DFT results

compound  system  method  remark  Bader atomic charge q(Hf) in the electronic ground state [e]
fluorinated m-HfO2(-111) at a coverage of 18.3 F atoms nm⁻²  surface Hf atom (bonded to 3 O and 4 F, and to O of the adsorbate; 2.2 Å below the adsorbate-free surface's top heavy atom) beside intact adsorbed W(CO)6, coverage = 0.76/nm2  r2SCAN on r2SCAN+rVV10 geometries  the surface is metastable, as it has a lower form; a bond of the surface opens  2.72